MACE-MPA-0 (machine-learned potential) gives ordered Ga0.25Al0.75N [P3m1] (+3% (0001) biaxial strain, out-of-plane dimension fixed) an energy relative to the unstrained cell of 26.86 meV/atom and a mean in-plane stress, positive in tension of 12.54 GPa.
PBE predicts that VHfCN [P4/mmm] (biaxially strained by +1% in the (001) plane) (remark: doubtful) has a spin polarisation near the Fermi level of 17.75 %, a largest spin moment on one atom of 0.315 μB and an energy relative to the unstrained cell of 3.832 meV/atom.